Computed values

* B2 MnRh: WC magnetization M 2.01 Bohr magnetons per atom
* KYV₂O₇ in P4/mmm, #123: PBE+U magnetization M 0.00 Bohr magnetons per atom
* Li₅RuO₄ in C2/m, #12: r²SCAN magnetization M 0.30 Bohr magnetons per atom
* Mn2NiGe in P4/mmm: r²SCAN magnetization M 1.95 Bohr magnetons per atom